{"formula": "Pb4At5I3", "sg": "Cm", "xc": "BEEF-vdW", "volume [Å³ per atom]": 50.1}
{"formula": "TaPt2Se2S3Te", "sg": "Cm", "xc": "r2SCAN+D3(BJ)", "volume [Å³ per atom]": 21.3}
{"formula": "pyrochlore Lu2V2O7", "case": "uniaxially strained by +1.2% along [110]", "xc": "HSE06", "volume [Å³ per atom]": 11.1}
{"formula": "Y2AgHgGa4Al2", "sg": "C222", "xc": "HSE06", "volume [Å³ per atom]": 19.6}